crystal	symmetry	case	method	result
rhombohedral CoAl₄	R3̄m	-	EAM (force field)	lowest optical phonon at the zone centre (negative if imaginary) 78.32 cm⁻¹
trigonal TiMoSi₂C₄	P3m1	at 4 GPa	DFT-r2SCAN	lowest optical phonon at the zone centre (negative if imaginary) 105.6 cm⁻¹
orthorhombic Al₂PAs	Pmc2₁	at 4 GPa	DFT-r2SCAN	lowest optical phonon at the zone centre (negative if imaginary) 74.99 cm⁻¹; mean lattice thermal conductivity at 300 K 51.12 W/(m K); mean lattice thermal conductivity at 300 K with a single isotope of each element 51.12 W/(m K)
orthorhombic Sc₄Sb₃Se	Pmm2	-	DFT-r2SCAN	lowest optical phonon at the zone centre (negative if imaginary) 78.90 cm⁻¹
monoclinic C₃BrN	P2₁/m	at 1 GPa	PET-MAD-S 1.6+D3(BJ) (machine-learned potential)	lowest optical phonon at the zone centre (negative if imaginary) 31.23 cm⁻¹
triclinic I₈BrCl₃	P1	-	r2SCAN+D3(BJ)	lowest optical phonon at the zone centre (negative if imaginary) 12.95 cm⁻¹
α-Zn2V2O7	C2/c	+0.75% shear strain between [010] and [100]	DFT-r2SCAN	lowest optical phonon at the zone centre (negative if imaginary) 73.30 cm⁻¹; mean electronic relative permittivity 4.149; long-wavelength refractive index (mean over directions) 2.037
rhombohedral KHBr₂	R3̄m	-3.6% uniaxial strain along [1-100]	DFT-PBEsol	lowest optical phonon at the zone centre (negative if imaginary) 52.86 cm⁻¹
tetragonal Ra₂SrHf₂O₇	I4/mmm	on the lattice of Ba2SrHf2O7	DFT-HSE06	lowest optical phonon at the zone centre (negative if imaginary) 31.84 cm⁻¹
Cd3Zn2Te5	R3m	-	Stillinger-Weber (force field)	lowest optical phonon at the zone centre (negative if imaginary) 29.27 cm⁻¹
cubic ZnO₂	Pa3̄	+1% biaxial strain in the (110) plane, other dimensions held	DFT-r2SCAN	lowest optical phonon at the zone centre (negative if imaginary) 130.2 cm⁻¹; mean electronic relative permittivity 3.799; long-wavelength refractive index (mean over directions) 1.949
B20 PtAl	-	-	DFT-r2SCAN	lowest optical phonon at the zone centre (negative if imaginary) 98.22 cm⁻¹
trigonal Mg₆IrAg₂	P3̄m1	-	DFT-PBEsol	lowest optical phonon at the zone centre (negative if imaginary) 56.39 cm⁻¹; resistivity from phonons at 300 K (in the basal plane) 8.773 μΩ cm; resistivity from phonons at 300 K (along c) 10.77 μΩ cm; electron-phonon coupling constant λ 0.319; electrons' mean free path at 300 K 13.35 nm
triclinic Cd₂Mg₃ZnSe₆	P1	-	MACE-MPA-0 (machine-learned potential)	lowest optical phonon at the zone centre (negative if imaginary) 41.90 cm⁻¹
hexagonal NbRhNi	P6₃/mmc	-	DFT-PBEsol	lowest optical phonon at the zone centre (negative if imaginary) 97.49 cm⁻¹
rhombohedral KNa₂Au₃P₂	R3̄m	-	PET-MAD-S 1.6 (machine-learned potential)	lowest optical phonon at the zone centre (negative if imaginary) 43.13 cm⁻¹
RuAsO4	I41md	-	PET-OMat-S (machine-learned potential)	lowest optical phonon at the zone centre (negative if imaginary) 121.6 cm⁻¹
monoclinic In₃GaTeS₃	Pm	+0.5% biaxial strain in the (001) plane	DFT-PBEsol	lowest optical phonon at the zone centre (negative if imaginary) 38.93 cm⁻¹
rhombohedral NbPdS₂	R3̄m	-	PET-OMat-S (machine-learned potential)	lowest optical phonon at the zone centre (negative if imaginary) 75.62 cm⁻¹
rhombohedral In₂GaAl₂Sb₅	R3m	at 0.5 GPa	DFT-r2SCAN	lowest optical phonon at the zone centre (negative if imaginary) 29.13 cm⁻¹
A15 Fe	-	-	EAM (force field)	lowest optical phonon at the zone centre (negative if imaginary) 115.2 cm⁻¹
orthorhombic Ba₂PbF₆	Immm	-	optB88-vdW	lowest optical phonon at the zone centre (negative if imaginary) 58.75 cm⁻¹
tetragonal ScAsTe	P4/nmm	-	DFT-PBEsol	lowest optical phonon at the zone centre (negative if imaginary) 71.99 cm⁻¹
tetragonal NbVAu₂	P4/mmm	-1.5% biaxial strain in the (110) plane	DFT-r2SCAN	lowest optical phonon at the zone centre (negative if imaginary) 79.81 cm⁻¹